Calculated properties

r2SCAN+rVV10 run on Si(110) surface with each topmost Si atom bonded to one H atom, etch step Cl2(g) → Cl (on a further Si) + Cl (on the site's own Si and its neighbour Si), with the surface's Si-Si and Si-Si parted (the first reaction of Cl2 near the Si-Si back bond of (*Si)(*SiH)2SiCl), A_cell = 1.25 nm² finished: TS bond distance of the Cl–Cl bond cleaved in the reaction = 2.29 Å